Crystal & Symmetry & Case & Functional & Remark & Result \\
\hline
Pt1 S6 Sn1 Ti1 & P3m1, trigonal & strained +5.4% in shear between [1$\bar{1}$00] and [11$\bar{2}$0] & r2SCAN+D3(BJ) & - & mean distance to the nearest neighbour 2.432 Å; shortest distance from S to its first shell of neighbours 2.370 Å; longest distance from S to its first shell of neighbours 2.569 Å \\
Cs2K2TiTe4 & C222 & - & LDA & doubtful & hole mass (harmonic mean over directions) 1.300 m_e \\
WC-type NbN & - & - & PBEsol+DMFT & - & largest lasting moment of a d shell in the paramagnet 0.048 μB; largest instantaneous moment of a d shell 1.567 μB; mass enhancement of the quasiparticles 1.072 \\
C1 N2 O1 Zr4 & P2/m, monoclinic & - & HSE06 & doubtful: it includes the strain energy of another functional's geometry & formation energy -1.86 eV per atom \\
Cd6 S2 Se1 Te3 & P1, triclinic & - & SevenNet-l3i5+D3(BJ) (machine-learned potential) & without LO-TO splitting & highest zone-center phonon frequency 262 cm⁻¹ \\
Fe3Ge & Pm-3m & -3% uniaxial strain along [111], other dimensions held & HSE06 & - & lowest optical phonon at the zone centre (negative if imaginary) 200.7 cm⁻¹ \\
gamma-InSe & R3m, rhombohedral & - & CHGNet 0.3.0+D3(BJ) (machine-learned potential) & - & volume 29.1 Å³ per atom \\
Ga2 Ge1 Rb2 Si1 & P$\bar{6}$m2, hexagonal & +2% (0001) biaxial strain & HSE06 & - & strain normal to the (0001) plane -0.367 % \\
Mg1 Pb2 S1 Se2 & Imm2, orthorhombic & - & LDA & - & volume 24.1 Å³ per atom \\
Al2Ga2GeAs2Se & C2 & - & r2SCAN & - & mean electron effective mass 0.37 electron masses \\
Br3 Cl4 I1 N4 & P$\bar{1}$, triclinic & - & PET-OMat-S+D3(BJ) (machine-learned potential) & - & formation energy -0.36 eV per atom \\
D022 VAl$_3$ & - & - & PBEsol & - & density of states within about 0.4 eV of the Fermi level 0.291 states/eV per atom \\